Simulation summary

Hf1 Sr1 Te6, free-standing 2D crystal; PBEsol (remark: doubtful); work function φ: 5.06 eV
Br4 Co1 Cr3 S4, free-standing 2D crystal, uniaxially strained by +2.4% along a shortest lattice vector; PBEsol; work function φ: 5.83 eV
Nb1 Se2, free-standing 2D crystal; LDA; work function φ: 5.77 eV
Mo1 S1 Te1, free-standing 2D crystal; r2SCAN; work function φ: 4.49 eV
Hf2 Se6 Ti1, free-standing 2D crystal, uniaxial strain ε_yy = +2%, y in-plane and ⊥ shortest lattice vector; PBEsol; work function φ: 5.26 eV
CoO2, sheet, +0.8% uniaxial strain in its plane, at right angles to a shortest lattice vector; LDA; work function φ: 7.96 eV
Nb1 Pd1 S6 Ta1, free-standing 2D crystal, strained +1% along both in-plane axes; AM05; work function φ: 5.51 eV
Al1 Sb1 Se2 Te1, free-standing 2D crystal, lattice parameters set to SbGaSe2Te values; PBE; work function φ: 5.33 eV